Formula	Space group	Functional	Energy difference between the n-type and p-type doping limits [eV]
MgSb2Se4	C2/m	derived from HSE06, and from the study of doping limits (r2SCAN+rVV10, against HSE06's band edges)	0.71
Cs3BP2	C2/c	derived from HSE06, and from the study of doping limits (r2SCAN, against HSE06's band edges)	2.31
tetragonal LiAlGeS4	I-4	derived from HSE06, and from the study of doping limits (r2SCAN+rVV10, against HSE06's band edges)	1.36
tetragonal copper magnesium indium selenide (CuMg2InSe4)	I-42m	derived from HSE06, and from the study of doping limits (r2SCAN, against HSE06's band edges)	1.00